DFT results

Formula; Space group; Functional; Result
PdPtSi₂; P2₁/m, no. 11; r²SCAN; "states at the Fermi level per eV per atom of its element (Pd 4d) 0.17; states at the Fermi level per eV per atom of its element (Pt 5d) 0.17; states at the Fermi level per eV per atom of its element (Si 3p) 0.20"
LaAg₂Si₂; P4/nmm, no. 129; r²SCAN; "states at the Fermi level per eV per atom of its element (La 5d) 0.45; states at the Fermi level per eV per atom of its element (La 4f) 0.085; states at the Fermi level per eV per atom of its element (Ag 4d) 0.087; states at the Fermi level per eV per atom of its element (Si 3p) 0.36"
Hg₂TeS; P4̄m2, no. 115; r2SCAN+rVV10; "states at the Fermi level per eV per atom of its element (Hg 5d) 0.002; states at the Fermi level per eV per atom of its element (Te 5s) 0.00; states at the Fermi level per eV per atom of its element (Te 5p) 0.019; states at the Fermi level per eV per atom of its element (S 3p) 0.008"
MnCoZn₄; C2/m, no. 12; r²SCAN; "states at the Fermi level per eV per atom of its element (Mn 3d) 0.39; states at the Fermi level per eV per atom of its element (Co 3d) 0.71; states at the Fermi level per eV per atom of its element (Zn 3d) 0.007"
TiIr₃Zn₂; Cmmm, no. 65; r²SCAN; "states at the Fermi level per eV per atom of its element (Ti 3d) 0.15; states at the Fermi level per eV per atom of its element (Ir 5d) 0.22; states at the Fermi level per eV per atom of its element (Zn 3d) 0.012"
Ag3Pt3Te8; R-3m; r2SCAN+rVV10; "states at the Fermi level per eV per atom of its element (Ag 4d) 0.21; states at the Fermi level per eV per atom of its element (Pt 5d) 0.41; states at the Fermi level per eV per atom of its element (Te 5s) 0.042; states at the Fermi level per eV per atom of its element (Te 5p) 0.66"
YSc₆Te₈; Fm3̄m, no. 225; r2SCAN+rVV10; "states at the Fermi level per eV per atom of its element (Y 4d) 0.80; states at the Fermi level per eV per atom of its element (Sc 3d) 1.04; states at the Fermi level per eV per atom of its element (Te 5s) 0.005; states at the Fermi level per eV per atom of its element (Te 5p) 0.064"
Y3Mg3Au2Ga; P-62m; r²SCAN; "states at the Fermi level per eV per atom of its element (Y 4d) 1.05; states at the Fermi level per eV per atom of its element (Au 5d) 0.060; states at the Fermi level per eV per atom of its element (Ga 4s) 0.015; states at the Fermi level per eV per atom of its element (Ga 4p) 0.78"
Ni₃PdN; Pm3̄m, no. 221; r²SCAN; "states at the Fermi level per eV per atom of its element (Ni 3d) 1.51; states at the Fermi level per eV per atom of its element (Pd 4d) 0.65; states at the Fermi level per eV per atom of its element (N 2p) 0.43"
Ca₅Sn₂; Ibam, no. 72; r²SCAN; "states at the Fermi level per eV per atom of its element (Ca 3d) 0.049; states at the Fermi level per eV per atom of its element (Sn 5s) 0.001; states at the Fermi level per eV per atom of its element (Sn 5p) 0.023"
SmIr₂B₂; Fddd, no. 70; r²SCAN; "states at the Fermi level per eV per atom of its element (Sm 5d) 0.85; states at the Fermi level per eV per atom of its element (Ir 5d) 0.29; states at the Fermi level per eV per atom of its element (B 2p) 0.18"
Rh₂PtGe; Cmcm, no. 63; r²SCAN; "states at the Fermi level per eV per atom of its element (Rh 4d) 1.04; states at the Fermi level per eV per atom of its element (Pt 5d) 0.79; states at the Fermi level per eV per atom of its element (Ge 4s) 0.039; states at the Fermi level per eV per atom of its element (Ge 4p) 0.13"
PdHg; P2₁3, no. 198; r²SCAN; "states at the Fermi level per eV per atom of its element (Pd 4d) 0.26; states at the Fermi level per eV per atom of its element (Hg 5d) 0.019"
TiMnCo₂Ir₂Ga₂; P4̄m2, no. 115; r²SCAN; "states at the Fermi level per eV per atom of its element (Ti 3d) 0.24; states at the Fermi level per eV per atom of its element (Mn 3d) 0.22; states at the Fermi level per eV per atom of its element (Co 3d) 0.26; states at the Fermi level per eV per atom of its element (Ir 5d) 0.17; states at the Fermi level per eV per atom of its element (Ga 4s) 0.009; states at the Fermi level per eV per atom of its element (Ga 4p) 0.11"
CoCr₂Te₄; C2/m, no. 12; r²SCAN; "states at the Fermi level per eV per atom of its element (Co 3d) 0.49; states at the Fermi level per eV per atom of its element (Cr 3d) 0.17; states at the Fermi level per eV per atom of its element (Te 5s) 0.012; states at the Fermi level per eV per atom of its element (Te 5p) 0.30"
Co3Se2S2; C2/m; r²SCAN; "states at the Fermi level per eV per atom of its element (Co 3d) 0.032; states at the Fermi level per eV per atom of its element (Se 4p) 0.015; states at the Fermi level per eV per atom of its element (S 3p) 0.011"
CaNi₂Al₄; Pnma, no. 62; r²SCAN; "states at the Fermi level per eV per atom of its element (Ca 3d) 0.38; states at the Fermi level per eV per atom of its element (Ni 3d) 0.33; states at the Fermi level per eV per atom of its element (Al 3p) 0.30"
RhPt₉Sn₂; P4/mmm, no. 123; r²SCAN; "states at the Fermi level per eV per atom of its element (Rh 4d) 2.00; states at the Fermi level per eV per atom of its element (Pt 5d) 0.84; states at the Fermi level per eV per atom of its element (Sn 5s) 0.11; states at the Fermi level per eV per atom of its element (Sn 5p) 0.16"
Zr₆Pd₇Ga₁₆; Fm3̄m, no. 225; r²SCAN; "states at the Fermi level per eV per atom of its element (Zr 4d) 0.70; states at the Fermi level per eV per atom of its element (Pd 4d) 0.16; states at the Fermi level per eV per atom of its element (Ga 4s) 0.031; states at the Fermi level per eV per atom of its element (Ga 4p) 0.22"
Np2AsN2; P-3m1; r²SCAN; "states at the Fermi level per eV per atom of its element (Np 6d) 0.13; states at the Fermi level per eV per atom of its element (Np 5f) 1.15; states at the Fermi level per eV per atom of its element (As 4s) 0.014; states at the Fermi level per eV per atom of its element (As 4p) 0.19; states at the Fermi level per eV per atom of its element (N 2p) 0.057"
Ni₄Zn₃Al; P4/mmm, no. 123; r²SCAN; "states at the Fermi level per eV per atom of its element (Ni 3d) 0.46; states at the Fermi level per eV per atom of its element (Zn 3d) 0.010; states at the Fermi level per eV per atom of its element (Al 3p) 0.30"
MnIn12; Im-3; r²SCAN; "states at the Fermi level per eV per atom of its element (Mn 3d) 0.56; states at the Fermi level per eV per atom of its element (In 5s) 0.092; states at the Fermi level per eV per atom of its element (In 5p) 0.26"
MgAgAl; Imma, no. 74; r²SCAN; "states at the Fermi level per eV per atom of its element (Ag 4d) 0.035; states at the Fermi level per eV per atom of its element (Al 3p) 0.27"
Ti₅TaNb₂; Cm, no. 8; r²SCAN; "states at the Fermi level per eV per atom of its element (Ti 3d) 1.12; states at the Fermi level per eV per atom of its element (Ta 5d) 0.83; states at the Fermi level per eV per atom of its element (Nb 4d) 1.04"